Computed values

Compound  Space group  Theory  Formation energy [eV per atom]
KVCl2F2  Cmmm  r2SCAN+U  -2.51
K2 Mg1 Np2 Se6  C2/m  r2SCAN+rVV10  -1.58